First-principles data

Task: estimate the CCSD(T)//ωB97X-D3(BJ) result for the gas-phase dissociative ionization e⁻ + CrO2H(NMe2) → CrO2(NMe2) + H⁺ + 2 e⁻ (remark: not checked against measurements; some of this molecule's thresholds have a large triples correction; spin-contaminated).
Answer: Eth (thermochemical, 0 K) 16.30 eV

Q: What does CCSD(T)//ωB97X-D3(BJ) give for the gas-phase ion-pair formation e⁻ + BCl2(acac) → BCl2⁺ + acac⁻ + e⁻ (acac: acetylacetonato) (remark: not checked against measurements)?
A: The Eth (thermochemical, 0 K) is 10.33 eV.

Task: estimate the ωB97M-V//ωB97X-D3(BJ) result for the gas-phase dissociative ionization e⁻ + YEt2(NH2) → YEt2⁺ + NH2 + 2 e⁻ (remark: not checked against measurements).
Answer: Eth (thermochemical, 0 K) 9.42 eV

Task: estimate the ωB97M-V//ωB97X-D3(BJ) result for the gas-phase dissociative electron attachment e⁻ + Hf(OMe)4(thf) → Hf(OMe)4⁻ + THF (thf: tetrahydrofuran) (remark: not checked against measurements).
Answer: Eth (thermochemical, 0 K) 1.37 eV